First-principles data

zinc-blende cadmium(II) telluride [F4̄3m], P_{Te}, at the chemical-potential limit giving the lowest formation energy, Δμ(P) = -0.24 eV, Δμ(Te) = -0.99 eV (elemental references) by r2SCAN+rVV10 with HSE06 band edges + a hydrogenic model with r2SCAN's band mass (remark: not checked against measurements) → defect formation energy ΔH_D,q (q = 0, E_F = E_V) 1.26 eV
Al8SbAs7 [F-43m], interstitial Ag, an ordered alloy, in the growth that favours it most, with chemical potentials relative to the elements of 0 eV for Ag by r2SCAN with HSE06 band edges + a hydrogenic model with r2SCAN's band mass (remark: a lower state may be missing; not checked against measurements) → defect formation energy ΔH_D,q (q = 0, E_F = E_V) 2.48 eV
Aurivillius-phase strontium bismuth tantalum oxide [Cmc2₁], Au_{Bi}, each chemical potential set to the energy per atom of the pure element by HSE06 (remark: not checked against measurements) → defect formation energy ΔH_D,q (q = -2, E_F = E_V) 8.78 eV
sphalerite (zinc(II) sulfide), Mo_{Zn}, at the chemical-potential limit giving the lowest formation energy, Δμ(Mo) = 0 eV, Δμ(Zn) = -0.5 eV (elemental references) by r2SCAN with HSE06 band edges (remark: the defect may not keep this charge in a larger cell; not checked against measurements) → defect formation energy ΔH_D,q (q = -3, E_F = E_V) 13.77 eV